Calculated properties

We ran rev-vdW-DF2 on the reaction CHCHCCH* → C2H2* + CHC* on Hf/N-terminated HfN(100) and found that its C–C separation in the transition state of the bond undergoing scission is 2.13 angstrom, its magnitude of the TS imaginary frequency with the slab atoms held fixed is 261 cm-1, its q_Bader(ads) at the TS is -1.99 e and its zero-point energy contribution to the forward activation barrier is -0.11 eV.